Formula, Space group, Method, Result
Sr₂Pt₄AlGe₃, "P-4m2, no. 115", DFT (r2SCAN), elastic constant (C11) 157 GPa; elastic constant (C12) 65.1 GPa; elastic constant (C13) 98.0 GPa; elastic constant (C33) 159 GPa; elastic constant (C44) 47.5 GPa; elastic constant (C66) 7.7 GPa
MgRhPdSn, F-43m, DFT (r2SCAN), interband ε2 (3 eV) 8.6; interband ε2 (5 eV) 6.2
Nb3V2W2, C2/m, DFT (r2SCAN), states at Fermi level with spin-orbit coupling 1.11 per eV per atom; cohesive energy with spin-orbit coupling 6.20 eV/atom
Y₂Cr₂Co₁₅, "R-3m, no. 166", DFT (r2SCAN), magnetic moment 1.22 μB/atom
Pd₃Ag₃Au₂, "Pmmm, no. 47", DFT (r2SCAN), states at Fermi level with spin-orbit coupling 0.32 per eV per atom
Ac₂MnSbS₆, "P2₁/c, no. 14", DFT (r2SCAN), "electrons per atom (filled shells, Mn 3d) 5.3; band centre from the Fermi level (filled shells, Mn 3d) -3.02 eV; electrons per atom (filled shells, Ac 6d) 1.7; electrons per atom (filled shells, Ac 5f) 0.4; band centre from the Fermi level (filled shells, Ac 5f) -2.56 eV; electrons per atom (filled shells, Sb 5s) 1.7"
Cs₂RbRhF₆, "Fm-3m, no. 225", DFT (r2SCAN), volume 19.8 Å³/atom
Cu₂AgZn₂, "C2/m, no. 12", DFT (r2SCAN), mean Bader charge (Cu) -0.07 e; mean Bader charge (Ag) -0.31 e; mean Bader charge (Zn) 0.23 e